Calculated properties

Within DFT-r2SCAN, the (0 0 1) facet of Ti₃Re₂AuHg in I4mm is found to have an adsorption energy of H by r2SCAN of 0.03 eV.

Within r²SCAN+rVV10, Ag₂BeO₄ in P4/nmm is found to have a calculated band gap of 0.93 eV.

Within DFT-r2SCAN, the (1 0 0) facet of Hf₂GaAl in P2₁/c is found to have a surface energy of 1.79 J/m².

zinc orthotitanate (Zn₂TiO₄) in P4₁22 was studied in DFT-HSE06, where its net magnetic moment equals 0.00 μB per atom.